DFT results

| Formula | Space group | Method | Result | measured |
|---|---|---|---|---|
| orthorhombic Mn1 O16 Sb2 Ti5 | Pmmm | r2SCAN+U | formation energy per atom -2.71 eV/atom | - |
| Zr4C3N | Pm-3m | DFT (r2SCAN) | magnetization M 0.00 μB per atom | - |
| cubic Al1 Mo1 Ti2 | Fm-3m | DFT (PBE) | magnetization M 0.00 μB per atom | - |
| monoclinic Al1 Li2 Ni1 O4 | P2/m | r2SCAN+U | calculated electronic band gap 1.31 eV | - |
| tetragonal Cu1 O1 Rb1 | I4_1/amd | DFT (r2SCAN) | formation energy per atom -0.97 eV/atom | - |
| monoclinic K2 S5 Sn2 | C2/c | DFT (PBE) | ρ 3.14 g/cm3; E_hull (compound itself excluded from the hull) -16 meV per atom; cohesive energy 3.37 eV/atom | density = 3.33 g/cm³ (monoclinic, calculated from the measured cell, X-ray) |
| tetragonal N2 Ni1 Sr2 | I4/mmm | hybrid DFT (HSE06) | calculated Eg (direct) 2.80 eV | - |
| monoclinic Co1 Ru1 Si2 | P2_1 | DFT (r2SCAN) | volume per atom 12.0 A^3/atom | - |
| LaAuCdAs2 | P2/m | r2SCAN+rVV10 | formation energy per atom -0.81 eV/atom | - |
| monoclinic O8 V2 W1 | C2 | r2SCANh | formation energy per atom -2.36 eV/atom | - |
| orthorhombic O6 Os1 Rb1 Ta1 | Imma | r2SCAN+rVV10 | volume per atom 15.0 A^3/atom | - |
| tetragonal Al1 Cu1 Li2 P2 | P-4m2 | hybrid DFT (HSE06) | calculated Eg (direct) 1.74 eV | - |
| orthorhombic Ga1 Mg2 Y1 | Cmcm | DFT (r2SCAN) | formation energy per atom -0.34 eV/atom | - |
| Ti2Al | P63/mmc | derived from the RPA on formation and cohesion (on PBEsol's orbitals) | heat released on formation per unit weight in the random phase approximation 0.728 kJ/g | - |
| tetragonal Ba1 In4 | I4/mmm | DFT (r2SCAN) | magnetization M 0.00 μB per atom | - |
| tetragonal Cu1 La2 Pt1 Sn4 | I-42m | DFT (r2SCAN) | magnetization M 0.00 μB per atom | - |
| tetragonal Ag1 Mg1 Sb1 | P4/nmm | PET-MAD, harmonic (on a structure that the potential relaxed and DFT didn't) | lowest zone-center optical phonon frequency (MLIP, imaginary shown as negative) 19 cm^-1; MLIP highest zone-center phonon frequency without the non-analytical correction 240 cm^-1; lowest vibrational wavenumber among modes that double the unit cell (machine-learned force field, negative when imaginary) 11 cm^-1; largest imaginary phonon frequency from a machine-learning potential (given as negative, 0 if none) 0 cm^-1; highest phonon frequency from a machine-learned interatomic potential 240 cm^-1; average phonon frequency from a machine-learning interatomic potential 111 cm^-1 | - |
| InAlP2 | I-42d | r2SCAN+rVV10 | formation energy per atom -0.54 eV/atom | - |
| MgTiNi2Sb2 | I-42d | DFT (r2SCAN) | volume per atom 17.6 A^3/atom | - |
| trigonal Li1 N2 Nb1 | P-3m1 | DFT (r2SCAN) | volume per atom 11.2 A^3/atom | - |
| tetragonal La2 Mo2 N9 W3 | P4/mmm | DFT (r2SCAN) | ρ 9.67 g/cm3; cohesive energy 6.31 eV/atom; density of states at the Fermi level 0.23 per eV per atom | - |
| trigonal Mg2 Mn2 O9 Ta2 | P-3c1 | r2SCAN+U | volume per atom 11.3 A^3/atom | - |
| hexagonal H7 Mg3 Mn1 | P6_3/mmc | DFT (r2SCAN) | formation energy per atom -0.28 eV/atom | - |
| monoclinic Mn1 O4 Te1 | Cm | DFT (r2SCAN) | calculated electronic band gap 0.00 eV | - |
| orthorhombic Ga1 H2 Rb1 | Pnma | hybrid DFT (HSE06) | calculated electronic band gap 1.78 eV | - |
| trigonal Br2 Ca1 Cu2 Te1 | P-3m1 | HSEsol | volume per atom 27.4 A^3/atom | - |
| monoclinic Cl6 Cr1 Sr2 | C2 | r2SCAN+U | volume per atom 32.0 A^3/atom | - |
| orthorhombic F8 Sn1 Ti1 | Cmmm | r2SCAN+rVV10 | ρ 4.35 g/cm3; E_hull (compound itself excluded from the hull) 19 meV per atom; cohesive energy 4.69 eV/atom | - |
| monoclinic Al1 N6 W3 | C2/m | DFT (r2SCAN) | formation energy per atom -0.69 eV/atom | - |
| cubic Co1 H6 Sr2 | Fm-3m | DFT (r2SCAN) | volume per atom 11.2 A^3/atom | - |
| triclinic Mo1 Na1 S2 | P-1 | LAK | calculated difference between the direct and fundamental band gaps (LAK) 0.02 eV | - |
| MnOCl | P21/m | r2SCAN+U | maximum local magnetic moment 3.37 Bohr magnetons; magnetization 0.00 T; E(lowest non-FM order) − E(FM) -28 meV per magnetic atom | - |